Calculated properties

RPBE//r2SCAN+rVV10 gives the reaction H* → H(g) (desorption of a radical) at a surface As adatom on otherwise clean GaAs(111)B-2×2 (one As neighbor left uncapped, A_cell = 1.66 nm²) (remark: not checked against measurements; the surface rearranged as it relaxed) a ΔE_des of 1.16 eV.
HSE06-D3(BJ)//r2SCAN+rVV10 predicts that the reaction Cl* → Cl(g) (desorption of a radical) at a surface Si atom on otherwise H-terminated 4H-SiC(0001) (neighbouring Si site occupied by H, cell area 0.98 nm²) (remark: not checked against measurements) has a ΔE_des of 4.96 eV.
rev-vdW-DF2//r2SCAN+rVV10 predicts that the reaction Ga(CH3)2* → GaCH3* + CH3(g) (desorption of a radical) at a surface P atom on otherwise clean InP(110) (1.47 nm² cell) (remark: not checked against measurements; includes a rearrangement of the surface) has a ΔE_des of 2.74 eV.
HSE06-D3(BJ)//r2SCAN+rVV10 predicts that the reaction SiH3* → SiH3(g) (desorption of a radical) at a surface Si atom on otherwise H-terminated 4H-SiC(0001) (neighbouring Si site occupied by H, cell area 0.98 nm²) (remark: not checked against measurements) has a ΔE_des of 3.39 eV.